DFT results

With HSE06, we obtain for Tc on the Si site in α-quartz SiO2 (charge -1, spin 2, about C2 symmetry, nucleus: Tc with 4 O at 1.93 to 1.97 Å, part of the defect and with the most spin) (remark: transition-metal guests' couplings missed their lab check; the orbital term is left out, and may be large) a principal ⁹⁹Tc hyperfine value (smallest in size) of -77.6 MHz, a principal ⁹⁹Tc hyperfine value (middle in size) of -105 MHz, a principal ⁹⁹Tc hyperfine value (largest in size) of -122 MHz and a core-polarization part of the isotropic ⁹⁹Tc hyperfine coupling of -72.3 MHz.